Computed values

| compound | symmetry | system | functional | remark | result |
|---|---|---|---|---|---|
| a-Al2O3/β-Ga2O3(-201) | - | O atom (bonded to 3 Ga at 1.88 to 1.97 Å; 4.8 Å from the defect's centre; 1.4 Å into the β-Ga2O3 from the interface) at an O vacancy (charge 0; 6.0 Å into the β-Ga2O3 from the interface) in a stack | r2SCAN ΔSCF on HSE06 geometries | atoms' shifts narrowly missed their lab check; one small model of the interface; the glass has partly ordered | O 1s CLS vs. the mean O 1s line in pristine β-Ga2O3 -0.50 eV |
| bare rutile GeO2(110) | - | ordered monolayer of the sulfonic acid C10H5F17O3S (R-SO3H → RSO3* + H*, R = 1H,1H,2H,2H-perfluorodecyl, H* on a surface anion) | r2SCAN+rVV10 on rev-vdW-DF2 geometries | this kind of calculation missed its lab check; sensitive to the slab's thickness | most favourable monolayer density in terms of energy per molecule (of 2.24, 2.8 and 3.74) 2.24 molecules/nm² |
| sapphire (alumina) | - | oxygen-site vacancy neighboring sulfur at the oxygen position, at the lowest point of the migration energy curve | r²SCAN | a rival form or path lies close; not checked against measurements | lowest principal value of the force dipole tensor at defect charge q = 0 (positive when it dilates the crystal) 14.3 eV; intermediate principal elastic dipole component, charge 0 (sign convention: positive = expansive) 18.0 eV; largest eigenvalue of the defect force-dipole tensor at charge 0 (positive when the defect expands the lattice) 28.0 eV |
| cyclo[CCCH2CH2CCCH2CH]* + * → cyclo[CCCH2CH2CCCHCH]* + H* over Ir(100) | - | - | RPBE//rev-vdW-DF2 | - | activation energy from the adsorbed reactant 1.17 eV |
| reaction SiH2Cl2* → SiHCl2* + H* on Si-terminated CoSi2(111) precovered with 2.7 Me-amd per nm² | - | 1.49 nm² cell, Me-amd: N,N'-dimethylacetamidinate | RPBE//rev-vdW-DF2 | not checked against measurements; the layer rearranges into a lower form than its reference; the layer has a lower arrangement that the search missed | reaction energy relative to isolated adsorbed species, without coadsorbate interactions -0.28 eV |
| amorphous-phase Ga2O3 | - | O atom (neighbours Ga at 1.89 Å (which has 4 O), Ga at 1.93 Å (4 O), Ga at 1.98 Å (4 O); 2.02 Å from the defect) at an O vacancy (charge +2; the missing O was bonded to 3 Ga; nearest metals Ga at 2.3 Å, Ga at 2.3 Å, Ga at 2.5 Å, Ga at 3.1 Å and Ga at 3.1 Å), broadening = 1 eV, energy calibrated to expt. ZnO peak | r2SCAN with a full core hole | such values missed their lab check; a learned potential made the glass | leading-edge position of the O K-edge XAS at σ_abs = 0.25 Mb 532.78 eV; normalized first moment of the O K-edge XAS spectrum over 528–548 eV 538.47 eV; energy of the 1st of 3 peaks in the oxygen K-edge X-ray absorption spectrum 534.2 eV; position of the 2nd of 3 oxygen K-edge absorption peaks 537.7 eV; oxygen K-edge NEXAFS peak position (3rd peak out of 3) 544.2 eV |
| bixbyite In2O3 | Ia-3 | Mo on In's site next to interstitial O, charge +1, C1 symmetry | r²SCAN | - | O–Mo bond length at the defect 1.794 Å; total spin magnetic moment 0 μB |
| O-deficient site (V_O) with added N close to the a-La2O3/a-SiO2 interface | - | within non-crystalline La2O3, 1.8 Å from interface no. 1 | HISS | one site in one model; the defect moves or rebonds away from this site; a lower structure may be missing; includes a wider rearrangement of the stack; not checked against measurements | energy released on binding a free N atom, with the defect in charge state +2 both before and after 2.33 eV |
| gaseous ZrMeF2 | - | name: difluoro(methyl)zirconium | G0W0@ωB97X-D3(BJ)//ωB97X-D3(BJ) | not checked against measurements | ionization energy of occupied level 1, counted from the highest, degenerate levels grouped 7.5 eV; ionization energy of occupied level 2, counted from the highest, degenerate levels grouped 10.3 eV; ionization energy of occupied level 3, counted from the highest, degenerate levels grouped 14.1 eV; ionization energy of occupied level 4, counted from the highest, degenerate levels grouped 14.6 eV; ionization energy of occupied level 5, counted from the highest, degenerate levels grouped 14.9 eV; ionization energy of occupied level 6, counted from the highest, degenerate levels grouped 15.3 eV |
| Si(NH2)2(OH)-N(SiH3)2 + 2 HF reaction in water (Si–N cleavage, silicon nitride cluster model) | - | 3 more waters included explicitly, 1 mol dm⁻³ etchant with its components already associated, proceeds associatively | ωB97M-V/SMD//B3LYP-D4 | this method missed its lab check | ΔE_elec of the adduct intermediate Int3 vs. separated reactants -202.3 kJ mol⁻¹; fourth transition-state electronic energy relative to separated reactants (2×H transfer) -119.2 kJ mol⁻¹; IM4 adduct electronic energy relative to the sum of the isolated reactant energies -125.8 kJ mol⁻¹; fifth transition-state electronic energy relative to separated reactants (H-transfer step) -115.9 kJ mol⁻¹; fifth-intermediate (adduct) electronic energy referenced to the reactants at infinite separation -134.4 kJ mol⁻¹; electronic energy of transition state 6 with respect to the isolated reactants, Si-N cleavage -127.2 kJ mol⁻¹ |
| non-crystalline In–Ga–Zn oxide with [In]:[Ga]:[Zn] = 1:3:6 | - | Zn atom (bonded to 4 O; 3.19 Å from the defect) at an O vacancy holding two H (charge +2; as one H on metal and a hydroxyl; the missing O was bonded to 1 Ga and 3 Zn; nearest metals Ga at 1.6 Å, Zn at 2.1 Å, Zn at 2.1 Å, Zn at 2.6 Å and In at 3.4 Å) | r²SCAN | such values missed their lab check; a learned potential made the glass | zinc-67 quadrupolar coupling C_Q 30.4 MHz; asymmetry parameter of the nuclear quadrupole interaction 0.66 |
| the reaction cyclo[CH(SiCl2)CHCHCHCH]* → (Cp)* + SiCl2* on Si-terminated Mo5Si3(110) | - | - | r2SCAN+rVV10//rev-vdW-DF2 | not checked against measurements | reaction energy relative to isolated adsorbed species, without coadsorbate interactions 0.37 eV |
| bulk GaP (F-43m) in which 1.56% of the phosphorus sites are occupied by germanium (impurity density 3.9×10²⁰ cm⁻³) | - | periodic dopants in charge state q = 0, undoped lattice parameters from r2SCAN, w/o SOC | r²SCAN | not checked against measurements | dopant-induced energy shift of the lowest-lying state split from the valence-band edge -0.308 eV; weight of the lowest split VBM level in the spectral function 21 %; shift caused by doping in the second lowest of the levels split from the top of the valence band 0.145 eV; spectral weight w of the second-lowest-lying state split from the VB edge 78 % |
| Si dangling bond (backed by three O) with added F near the interface of SiO2 on Si0.75Ge0.25(001) strained to Si | - | within non-crystalline SiO2, 3.6 Å from interface no. 2 | HSE06 | one site in one model | total spin magnetic moment (q = 0) 0.00 μB; nearest-neighbor distance of the F atom, to Si, charge state 0 1.576 Å; intrinsic atomic orbital (IAO) partial charge of F in charge state 0 -0.55 e |
| gas-phase dissociative ionization e⁻ + InCpCl2 → InCpCl⁺ (rearranged) + Cl + 2 e⁻ | - | - | CCSD(T)//ωB97X-D3(BJ) | not checked against measurements | minimum energy thermochemically required for the reaction at 0 K 10.40 eV |
| ruthenium | P6_3/mmc | Mo randomly substituted for Ru, concentration of 3.1 per 100 host sites | GGA-PBEsol | - | shortest Mo–Mo distance 2.67 Å; minimum Mo–Ru nearest-neighbor distance 2.60 Å; shortest Ru–Ru distance 2.60 Å |
| bare zinc-blende ZnS(110) | - | surface Zn atom (bonded to 3 S, and to Cl of the adsorbate; 0.3 Å below the adsorbate-free surface's top heavy atom) beside intact adsorbed SiMe3Cl, areal coverage of 0.82 per square nanometer | HSE06 ΔSCF on r2SCAN+rVV10 geometries | its lab check passed, but had no case like this; its calibration, in a metal, may not carry over | Zn 2p3/2 BE (vs. E_vac of the adsorbate-free surface, one-point calibration to experiment) 1027.43 eV |
| Q³ α-cristobalite SiO2(101) surface (4.9 SiOH nm⁻²) | - | band of the Si-O stretch of OH bonded to Si (one mode per cell) at the reacting site after the step O-H* + Ir(EtCp)(cod) → O-Ir(cod)* + EtCpH (cod = 1,5-cyclooctadiene), computational cell 1.6 nm² in area | GGA-PBEsol | another conformer than in r2SCAN+rVV10; the product may have lower forms | average length of the bonds undergoing the stretching vibration 1.637 Å |
| surface reaction CH2N_ads → CH2_ads + N_ads on NiSi(010) terminated by both Ni and Si atoms (axis convention b < a < c) | - | - | rev-vdW-DF2 | not checked against measurements | reaction energy relative to isolated adsorbed species, without coadsorbate interactions -0.88 eV |
| conversion of Al(OH)2(NHAlF2(H2O))(H2O) into Al(OH)2(NH2)(H2O) and AlF2(OH)(H2O) by reaction with H2O in water | - | 1 M undissociated species in pure water, implicit solvent only | r2SCAN-D4/SMD//B3LYP-D4 | checked against only a few measurements | free-energy change ΔG from reactants to products at 25 °C -28.4 kJ mol⁻¹ |
| 4H-SiC | P63mc | Mg on Si's site next to interstitial F, 4H polytype, charge -1, C1 but nearly Cs symmetry, local vibrational mode: the 6th highest of 6 found about its light atoms, in a phonon gap | r²SCAN | the structure changed as it relaxed; further local modes may be missing | proportion of the vibrational mode's kinetic energy localised on the magnesium of the defect 0.26; fraction of the mode's kinetic energy on a C atom 1.43 Å from the defect's F atom 0.22; proportion of the vibrational mode's kinetic energy localised on the fluorine of the defect 0.13; fraction of the mode's kinetic energy on a C atom 2.08 Å from the defect's Mg atom 0.07; fraction of the mode's kinetic energy on a Si atom 2.60 Å from the defect's Mg atom 0.03; angle between the c axis and the displacement of the defect Mg atom 11 degrees |
| hydrolytic cleavage of the germanium–silicon bond of the SiGe model compound GeH(SiH3)(OH)-SiH3 by H3O⁺ in aqueous acid | - | microsolvated by 3 additional H2O, c(etchant) = 1 mol/L, direct path without an adduct | r2SCAN-D4/SMD//B3LYP-D4 | this method missed its lab check; a structure keeps a stray imaginary mode; probably too high, as the hydronium must stay beside the bond | free-energy barrier from the separated reactants for Ge–O bond formation and Ge–Si bond cleavage with hydrogen transfer at 25 °C 177.8 kJ mol⁻¹ |
| RuCl* + H* → Ru* + HCl* on RuAl(110) (mixed Al/Ru termination) | - | - | r2SCAN+rVV10//rev-vdW-DF2 | the same calculation in rev-vdW-DF2 missed its lab check; the path's real top is probably higher; probably too high; only an estimate, as no saddle converged; the slab's lower magnetic state isn't used | activation barrier with respect to the separately adsorbed reactants 2.51 eV |
| gaseous GaMe(OH) | - | name: hydroxo(methyl)gallium | binary-encounter-Bethe (BEB) theory on Hartree-Fock orbitals with an ωB97M-V threshold | this method missed its lab check | maximum total EI cross section 7.83 Å² |
| monoclinic zirconia | - | yttrium at the zirconium position neighboring germanium at the zirconium position, charge 0, spin 1/2, about C1 symmetry, nucleus: Zr with 7 O at 2.07 to 2.21 Å, 2.18 Å from the atom with the most spin | PBEsol on HSE06 geometries | a lower, rearranged state exists; the isotropic part lacks core polarization | ⁹¹Zr anisotropic hyperfine coupling constant b (A∥ = a + 2b) 0.26 MHz |
| reaction Zr(CH3)2Cp2(g) + 2 SiH3N(CH3)2(g) → ZrSi2(s) + 2 CH3NCH2(g) + 6 C2H4(g) | - | - | rev-vdW-DF2 | this method missed its lab check, putting depositions too far uphill | ZPE-uncorrected reaction energy (electronic energies only) 3.77 eV; Gibbs free energy change at 200 °C for gaseous reactants and products each at 1 bar 0.15 eV; Gibbs free energy change at 300 °C for gaseous reactants and products each at 1 bar -0.61 eV; Gibbs free energy change at 400 °C for gaseous reactants and products each at 1 bar -1.36 eV |
| Si–N bond cleavage in SiF3-NHSi(CH3)3 (a cluster model of SiCN) by HF2⁻ in aqueous solution | - | 1 M etchant, 3 more waters treated explicitly, associative channel | ωB97M-V/C-PCM//B3LYP-D4 | this method missed its lab check; ωB97M-V's Si-N barriers are far below those from measured etch rates | activation free energy at 25 °C (largest rise from the reactants or any earlier minimum) 35.4 kJ mol⁻¹; common logarithm of the transition-state theory (TST) rate per bond per second in 1 molar etchant at 25 °C 6.6 |
| gaseous InMe2(OiPr) | - | name: isopropoxodimethylindium | binary-encounter-Bethe (BEB) theory on G0W0 levels//ωB97X-D3(BJ) | not checked against measurements | electron-impact total ionization cross section (TICS) at 70 eV 21.9 Å²; electron-impact total ionization cross section (TICS) at 100 eV 21.5 Å²; electron-impact total ionization cross section (TICS) at 200 eV 17.3 Å²; electron-impact total ionization cross section (TICS) at 500 eV 10.3 Å²; electron-impact total ionization cross section (TICS) at 1000 eV 6.33 Å² |
| hexagonal lanthanum oxide | P-3m1 | lanthanum-site vacancy neighboring hafnium at the lanthanum position, charge 0, on the O site with 4 La at 2.37 to 2.45 Å, atom: O with 1 O at 1.49 Å, 1 Hf at 2.23 Å and 2 La at 2.50 to 2.58 Å, part of the defect | PBEsol ΔSCF on r2SCAN geometries | such values missed their lab check | O 1s binding energy minus its site-averaged value in the defect-free lattice 2.94 eV |
| the gas-phase protolysis Rh(NH2)2Cl + NH3 → Rh(NH2)3 + HCl | - | - | ωB97X-D3(BJ) | - | Rh-N distance (new bond, first product) 1.83 Å; Mayer bond order (MBO) of the newly formed Rh–N bond in the first product 1.07; q_Rh (Hirshfeld, product 1) 0.37 e; interatomic distance R(H-Cl) of the newly created bond in the second product 1.28 Å; Mayer bond index for the H-Cl bond formed in the second product 0.99 |
| amorphous In-Ga-Zn oxide (In:Ga:Zn = 3:1:1) | - | In atom (bonded to 5 O; 3.69 Å from the defect) at an O vacancy (charge 0; the missing O was bonded to 2 In and 2 Zn; nearest metals Zn at 1.4 Å, Zn at 1.5 Å, In at 2.4 Å, In at 2.6 Å and Zn at 3.6 Å) | HSE06 on r2SCAN geometries | such values missed their lab check, which had only other elements; a learned potential made the glass | C_Q(¹¹⁵In) -230 MHz |
| Ga-Zn-O in the amorphous phase (Ga:Zn at. ratio 1:5) | - | O atom (neighbours Ga at 1.91 Å (which has 4 O), Zn at 1.92 Å (4 O), Zn at 1.97 Å (3 O), Zn at 2.06 Å (3 O); 2.77 Å from the defect) at an O vacancy (charge 0; the missing O was bonded to 4 Zn; nearest metals Zn at 1.6 Å, Zn at 1.7 Å, Zn at 1.7 Å, Zn at 1.9 Å and Zn at 3.7 Å) | r2SCAN with half a core hole | such values missed their lab check; a learned potential made the glass | O K-edge XAS onset shift vs. the same atom in the defect-free structure -0.92 eV; defect-induced shift of the same atom's O K-edge absorption centroid -0.15 eV |